DFT results

N12 run on Zr2In (space group Cmcm) finished: density of states within about 0.4 eV of the Fermi level = 1.031 states/eV per atom